Calculated properties

## product complex of the gas-phase silylation Sc(Me-amd)Cp2 + SiH4 → Sc(SiH3)Cp2 + HMe-amd, singlet; HMe-amd: N,N'-dimethylacetamidine, Me-amd: N,N'-dimethylacetamidinate
r2SCAN-D4//ωB97X-D3(BJ) results
remark: not checked against measurements
enthalpy at 298 K relative to the separated reactants: 57.9 kJ/mol

## hydroxylated m-ZrO2(-111) with 4.5 bridging OH/nm², band of the O-H stretch of OH bonded to Hf and Zr (one mode per cell) at the reacting site after the step O-HfCl3* + H2O → O-HfCl2(OH)* + HCl (earlier: HfCl4 binds at O-H and loses Cl as HCl), cell covering 1.3 square nanometres
DFT (PBEsol) results
remark: not checked against measurements; the product may have lower forms
infrared intensity (per cell, field normal to the surface): 1.7 km/mol

## clean Pt(111) surface, Si atom (in SiH; bonded to H, and to 3 Pt of the surface; one of 2 alike) of reacted Si2H6 (split into 2 × SiH (on Pt) and 4 × H (on Pt)), surface coverage 0.94 nm⁻²
RPBE ΔSCF on r2SCAN+rVV10 geometries results
remark: not checked against measurements; other products may be lower
core-level Si 2p3/2 binding-energy shift (relative to Si bonded to 3 H and Si in gaseous Si2H6, after adding the adsorbate-free surface's work function): -1.32 eV

## 3.9 HCl nm⁻² on initially bare Si(111) with the (2×2) adatom–rest-atom reconstruction, reaction HCl(g) → HCl(surface, split or whole), simulation cell with a 1.53 nm² cross-section parallel to the surface
RPBE//r2SCAN+rVV10 results
remark: r2SCAN+rVV10 missed its lab check on metals; a rebuilt layer, which a real surface needn't reach
mean reaction energy (from zero up to this coverage): -2.10 eV
mean reaction energy (from 2.0 per nm² up to this coverage): -1.74 eV

## Cl loss from SiH3Cl* to give SiH3* and Cl* on the Si-terminated (112) facet of tetragonal-phase MoSi2 already carrying 6.5 Br adatoms per nm², 1.24 nm² of surface per periodic cell
harmonic transition-state theory on optB88-vdW//rev-vdW-DF2 results
remark: the same calculation in rev-vdW-DF2 missed its lab check on clean surfaces' barriers; the surface itself rearranges; the layer has a lower arrangement that the search missed; the barrier may be too high, as the path starts above the reactants' lowest state; the layer rearranges into a higher form than its reference, and a lower one may exist
log10 of the forward rate constant in s⁻¹ (200 °C): -10.5
log10 of the forward rate constant in s⁻¹ (300 °C): -6.6
log10 of the forward rate constant in s⁻¹ (400 °C): -3.8

## outward diffusion of O at the TiN(100) surface, O coverage 5.6 atoms/nm² (4 per cell), most weakly bound atom moving from its most stable subsurface site (depth ≤ 2.15 Å) to its most stable surface site, the rest staying adsorbed
RPBE on rescaled rev-vdW-DF2 geometries results
remark: not checked against measurements; a host atom moved far off its site; a lower route may have been missed
overall barrier (without zero-point energy): 0.13 eV

## amorphous 1:3:6 indium-gallium-zinc oxide, O atom (bonded to 1 Ga and 3 Zn; 3.04 Å from the defect) at interstitial H (charge -1; as H on metal; nearest metals Zn at 1.7 Å, Zn at 1.9 Å, Zn at 2.0 Å, Zn at 3.1 Å and Zn at 3.4 Å)
HSE06 on r2SCAN geometries results
remark: such values missed their lab check; a learned potential made the glass; usually not the lowest form at this charge; includes a lasting rearrangement of the glass; the sign means little, as η is near 1
quadrupole coupling C_Q of ¹⁷O: -2.13 MHz

## CH3OH* dissociation to CH3* + OH* on Ru(0001) with 0.6 p-cymene/nm² preadsorbed, 1.59 nm² cell, cymene: p-cymene
optB88-vdW//rev-vdW-DF2 results
remark: not checked against measurements
reaction energy (each species adsorbed separately): -0.76 eV